r²SCAN run on O-modified TiN(100) (11.2 O nm⁻² added to the bare surface), recoil ejection of Ti from the surface, θ = 0° kick along the outward normal to Ti, anchored by 1 Ti-N and 4 Ti-O bonds, 0.42 Å below the highest atom, 0.71 nm² cell, 0 K finished: pre-kick Ti-N surface-attachment bond length = 1.87 Å, ⟨d(Ti-O)⟩ to the surface before the kick = 1.95 Å, pre-recoil Bader charge Q_B of the Ti that receives the kick = 2.14 e, average QTAIM charge of the N atoms directly bonded to it before the impulse = -1.31 e, average QTAIM charge of the O atoms directly bonded to it before the impulse = -1.13 e